* La2NiTiO6 (P4/mmm): LDA (remark: doubtful: it includes the strain energy of another functional's geometry) formation energy -3.10 eV per atom
* Ga<sub>6</sub>ZnSiN<sub>8</sub> (P-42m): GFN1-xTB (tight binding) (remark: without LO-TO splitting) highest-frequency Γ mode without LO–TO splitting 650 cm^-1